DFT results

Ca3ZnCoO6 (space group C2/c); r2SCAN+U; heat capacity per unit mass at constant volume and 298 K: 0.643 kJ/(kg K)
Li16Nb2ON8 (space group R-3); r²SCAN; heat capacity per unit mass at constant volume and 298 K: 1.12 kJ/(kg K)
Ba2AgScO4 (space group P4/mmm); r²SCAN; heat capacity per unit mass at constant volume and 298 K: 0.348 kJ/(kg K)
Zr2MoO4(PO4)2 (space group Pbcn); r²SCAN; heat capacity per unit mass at constant volume and 298 K: 0.542 kJ/(kg K)